amorphous Si$_3$N$_4$ with 4.3×10¹⁴ cm⁻² NH$_2$ and 4.3×10¹⁴ cm⁻² NH, reaction [C4H11O3Si]* + Ru(tmm)(CO)3 → [C4H11O3Si]Ru(tmm)(CO)2* + CO (Ru(tmm)(CO)3 = tricarbonyl(trimethylenemethane)ruthenium) at a full inhibitor layer of butyltrihydroxysilane (bound by Si(nBu)(OH)3 + NH2* → SiC4H11O3* + NH3; 3.4 per nm²), slab cell with a surface area of 1.16 nm² | HSE06-D3(BJ)//r2SCAN+rVV10 (remark: not checked against measurements; its edge-sharing tetrahedra may be unusually reactive; one patch of a glass that a learned potential made; the slab has a lower form) | transition-state energy (relative to the separated reactants) 1.73 eV | activation barrier (from the adsorbed state) 2.26 eV | reaction energy (from the separated reactants to the adsorbed products) 1.34 eV | reaction energy (from the separated reactants to the separated products) 1.41 eV